First-principles data

[SevenNet-l3i5+D3(BJ) (machine-learned potential)] AlGa2ScO6 in C2/c: formation energy = -2.61 eV per atom
[HSE06] GaAlPSb in Cm: lattice constant a = 15.18 Å, lattice constant b = 4.094 Å, lattice constant c = 7.099 Å, density = 4.231 g/cm³, mean distance to the nearest neighbour = 2.454 Å, β of the conventional cell = 117.5 °
[r²SCAN+D3(BJ)] TaHf3S2Se6 in P2/m, V_Se[0] (next to 1 Hf and 2 Ta), 36-atom simulation cell: density of states within about 0.4 eV of the Fermi level = 0.241 states/eV per atom
[PET-OMat-S (machine-learned potential)] Ca6MgGa in C2/m, Zn substituting for Ga, 1 in 4: substitution energy = 0.50 eV
[PBEsol] ordered Cd0.8Hg0.2S0.2Te0.8 (11-20) in R3m, 9.0 Å thick film: electron affinity = 4.09 eV
[N12] Pt3Cu in R-3m (remark: doubtful: it includes the strain energy of another functional's geometry): formation energy = -0.08 eV per atom
[N12] ordered Hg0.6Zn0.4Te (11-20) in R3m, 9.0 Å thick film: computed band gap = 1.01 eV
[HISS] NiRuTa2Si2 (11-20) in R3m, 8.1 Å thick film: electron affinity = 4.27 eV
[r²SCAN+D3(BJ)] PdLaGe2 (001) in Cmcm, 8.8 Å thick film: work function = 3.80 eV
[GW (G0W0 from r²SCAN)] Ag2CdSnTe4 in I-42m: computed widest gap near the Fermi level = 0.367 eV, computed gap between filled and empty levels = 0.367 eV
[r2SCAN] In3GaN2As2 in Cmm2, neutral As-on-N antisite, 32-atom cell: mean outward shift of the defect site's first shell of neighbours = 0.382 Å, largest shift of a host atom = 0.417 Å
[AM05] Ni9Y2Mg in C2/m, La_Y, 1/6 substitution (remark: doubtful: the run may have ended in a false, metastable or unconverged electronic or spin state): spin polarisation near the Fermi level = -10.11 %, net spin moment of the cell = 2.852 μB, largest spin moment on one atom = 0.175 μB
[MACE-MPA-0 (machine-learned potential)] W3Ta2C5 in P-6m2, C_i[0], 40-atom cell, μ_i = μ_i(pure element): formation energy = 1.42 eV
[r2SCAN] In3GaAs4 in Pm: lattice constant a = 6.963 Å, lattice constant b = 4.226 Å, lattice constant c = 7.339 Å
[HSE06] geikielite (MgTiO3) in R-3, Ru substituting for Ti, 1 in 14: substitution energy = 7.19 eV
[PBEsol+DMFT] V2TiHf4N7 in R3m, Zr_Hf (site 4 of 4), with 25% zirconium (remark: not the ground state): largest lasting moment of a d shell in the paramagnet = 1.905 μB, largest instantaneous moment of a d shell = 2.410 μB
[r2SCAN] Al2BP2As in I-4m2: lattice constant a = 3.657 Å, lattice constant c = 16.25 Å, density = 3.081 g/cm³, mean distance to the nearest neighbour = 2.238 Å, shortest distance between two atoms = 2.122 Å
[mTASK] Al2Si2P3Br3 in P31m, atomically thin sheet, 4 monolayers (remark: doubtful): electron affinity = 4.10 eV
[r2SCAN] Ni in Fm-3m, Sc substituting for Ni, 1 in 27: lattice constant a = 3.508 Å, mean distance from the doped site to its 12 nearest neighbours = 2.521 Å, change in volume per atom = 2.509 %
[r2SCAN] barium monoxide, film, in (10-10) orientation,, roughly 8 angstroms thick: electron affinity = 0.80 eV
[PET-MAD-S 1.6 (machine-learned potential)] ordered Zr3Se1.5S0.5 in Amm2: bulk modulus = 80 GPa
[PET-OMat-S (machine-learned potential)] RhCo3Al4 in P4/mmm, neutral H interstitial, 32-atom cell, from the pure elements: formation energy = 0.66 eV
[rev-vdW-DF2] AuPdYMg, film, in (110) orientation,, thickness ~12 Å, Ag replacing the outermost Au atoms: work function = 3.61 eV
[HSE06] wurtzite magnesium telluride in P63mc: lattice constant a = 4.577 Å, lattice constant c = 7.444 Å; vs expt.: a = 4.54, c = 7.39 Å (wurtzite, 298 K)